the reaction Rh(hfac)(CO)2* → Rh(hfac)(CO)* + CO* on Rh(100), hfac: hexafluoroacetylacetonate / rev-vdW-DF2 / d(Rh–C) at the transition state for the bond being cleaved: 2.76 angstrom / ν‡ (magnitude of the imaginary frequency, fixed slab): 70 cm⁻¹ / transition-state net Bader charge of the adsorbate: -1.13 e / change in forward activation energy on including zero-point energy: -0.01 eV